Computed values

formula  symmetry  method  remark  ΔE_f [eV/atom]
O4 Sn3 Zn1  P-1, no. 2  DFT (PBEsol)  -  -1.3
C3 Hf2 Ti1  Immm, no. 71  WC  doubtful: it includes the strain energy of another functional's geometry  -1.0